Computed values

- Cd4SnTe5 (R-3m): hybrid DFT (HSE06) enthalpy of formation -0.4 eV/atom